## PtHfIrO6 in Pmn21
r²SCAN results
cell volume per atom: 11.3 Å³ per atom

## ScNbMn4(01-15) surface in R3m
r2SCAN+rVV10 results
surface energy: 2.22 J m-2

## GeTaS4 in P2/m
r2SCAN+rVV10 results
magnetic moment: 0.00 μB per atom

## LiMgGaAlPbBi in Pm
r²SCAN results
ρ_calc: 6.21 g/cc
energy relative to the most stable decomposition products: 43 meV atom⁻¹
E_coh: 2.70 eV/atom
Fermi-level density of states: 0.22 per eV per atom

## Li16CuTi5Nb2Si8O39(O2) in P1
r²SCAN results
ρ_calc: 3.26 g/cc
energy relative to the most stable decomposition products: 92 meV atom⁻¹
E_coh: 5.71 eV/atom

## CaTi2O4 in Cmcm, double counting: following, bands: r2scan, kelvin: 600
r2SCAN+DMFT at 600 K, paramagnetic results
DMFT band gap in the paramagnetic phase: 0.0 eV
largest long-time local moment (z component, paramagnetic DMFT): 0.55 Bohr magnetons
largest equal-time local moment along one axis in DMFT: 1.30 Bohr magnetons

## TaWMn4Al4Si8 in Cmmm
r²SCAN results
ρ_calc: 6.68 g/cc
energy relative to the most stable decomposition products: 71 meV atom⁻¹
E_coh: 4.74 eV/atom
Fermi-level density of states: 0.10 per eV per atom

## CrMnAsF in Pmmn
r2SCAN+rVV10 results
cell volume per atom: 16.5 Å³ per atom

## BaV2F12 in R-3m
G₀W₀@r2SCAN results
minimum direct G0W0 band gap (r2SCAN starting point): 6.77 eV
Eg,dir − Eg (G0W0 on r2SCAN): 0.03 eV

## NiPdP in P-62m
r²SCAN results
compression modulus: 188 GPa

## NaGa2Cr2O4 in P-3m1
r2SCAN+U results
site magnetic moment (max.): 2.42 Bohr magnetons
saturation magnetization: 0.00 T
Fermi-level spin polarization magnitude: 0.00 %
energy of the lowest non-ferromagnetic order relative to the ferromagnetic state: -24 meV per magnetic atom

## Fe6H in C2/m
r²SCAN results
ρ_calc: 7.67 g/cc
energy relative to the most stable decomposition products: 17 meV atom⁻¹
E_coh: 4.32 eV/atom
Fermi-level density of states: 0.57 per eV per atom

## LiInGe2P4 in I-4, light: 520, lifetime: 1, gap: HSE06, bands: semilocal
a photovoltaic cell's simulation (drift-diffusion, with HSE06's gap and AMSET on r2SCAN's bands) results
PCE under a 520 nm laser: 50.1 %
open-circuit voltage under 520 nm laser illumination: 1.43 V
Jsc/Pin (520 nm laser): 403 mA/W
fill factor (FF) under a 520 nm laser: 87 %

## corundum-type Cr2O3
HSE06 results
magnetic moment: 0.00 μB per atom

## MnVO3 in Pnma
r2SCAN+U results
ρ_calc: 4.20 g/cc
energy relative to the most stable decomposition products: 14 meV atom⁻¹

## KLaTc2O6 in R32
r²SCAN results
site magnetic moment (max.): 1.45 Bohr magnetons
saturation magnetization: 0.00 T
energy of the lowest non-ferromagnetic order relative to the ferromagnetic state: -364.8 meV per magnetic atom

## Mn3FeB2(311) surface in Fmm2
r²SCAN results
surface energy: 2.46 J m-2

## Y5B2 in P-3m1
r²SCAN results
remark: the magnetic order is undecided
magnetic moment: 0.27 μB per atom

## RuSiO5 in P2
r2SCAN+rVV10 results
ρ_calc: 4.17 g/cc
energy relative to the most stable decomposition products: 60 meV atom⁻¹
E_coh: 5.47 eV/atom

## K2MnTe2 in Ibam
r2SCAN+rVV10 results
ρ_calc: 3.64 g/cc
energy relative to the most stable decomposition products: -37 meV atom⁻¹
E_coh: 3.14 eV/atom

## TmNiP in P63/mmc
r²SCAN results
remark: 4f moments left out
magnetic moment: 0.00 μB per atom

## CsPbBi in Pnma
r²SCAN results
cell volume per atom: 50.9 Å³ per atom

## Zn4MoN4 in P-43m
r²SCAN results
ρ_calc: 6.32 g/cc
energy relative to the most stable decomposition products: 472 meV atom⁻¹
E_coh: 3.25 eV/atom
Fermi-level density of states: 0.11 per eV per atom

## BaSi6N8 in Imm2
r2SCAN+rVV10 results
compression modulus: 174 GPa

## cubic Laves phase SrPt2
r²SCAN results
formation enthalpy: -0.95 eV/atom

## CoPd2ZrO6 in C2/c
r2SCAN+U results
formation enthalpy: -1.67 eV/atom

## BaMgAsF in P63mc
r2SCAN+rVV10 results
calculated energy gap: 1.98 eV

## MnIr3 in P63/mmc
r²SCAN results
spin-spiral stabilization energy relative to the most stable collinear configuration: 0.0 meV per magnetic atom
spin-spiral turn angle between the closest neighbors that turn, measured from collinear alignment: 0.00 deg
turn angle per unit length of the magnetic spiral: 0 ° per nm

## Mn22GaB6 in Imm2
r²SCAN results
shear modulus: 96 GPa
Young modulus: 220 GPa

## Sc6MnNi in Amm2, ISPIN = 1
r²SCAN results
ρ_calc: 3.92 g/cc
E_coh: 4.02 eV/atom
Fermi-level density of states: 1.05 per eV per atom

## AgZn5C3 in P6mm
r²SCAN results
ρ_calc: 5.96 g/cc
energy relative to the most stable decomposition products: 139 meV atom⁻¹
E_coh: 3.56 eV/atom
Fermi-level density of states: 0.19 per eV per atom

## ScGaSb2 in P-6m2
r2SCAN+rVV10 results
ρ_calc: 5.69 g/cc
energy relative to the most stable decomposition products: 299 meV atom⁻¹
E_coh: 3.58 eV/atom
Fermi-level density of states: 0.28 per eV per atom